Simulation summary

- amorphous SiO2 with 4.1 F per nm², etch step (*O)2SiF2 + HCl(g) → (*O)SiClF2 + *OH (HCl breaking the Si-O back bond), at the Si that starts bonded to F at 1.56, F at 1.58, O at 1.60 and O at 1.61 Å, whose 1.61 Å bond breaks, 1.45 nm² cell: r²SCAN+rVV10 (remark: one patch of a glass that a learned potential made; one site of one small amorphous model; the surface is metastable, as it has a lower form) change in the slab's outward dipole per simulation cell on going from the unreacted surface to the saddle point 0.05 e Å, Δμ_z per cell (surface with adsorbed products − initial surface, z pointing out of the surface) 0.10 e Å
- (2×1)-reconstructed Si(100) surface with each dimer atom capped by a single F, etch step F2(g) → F (on a further Si and a further Si) + F (on a further Si), with the surface's Si-Si parted (the first reaction of F2 near the Si-O back bond of (*O)2(*SiF)SiF; O inserted in two of its back bonds), 1.18 nm² cell: r²SCAN+rVV10 Δμ_z per cell (surface with adsorbed products − initial surface, z pointing out of the surface) 0.06 e Å